Calculated properties

H-covered fcc Cu(110) with one adatom in each (1×1) surface unit cell in an ordered array (primitive surface unit cell) was studied in r²SCAN (remark: the layer's order was imposed), where its avg. Cu-H bond length, deposit–substrate equals 1.61 Å.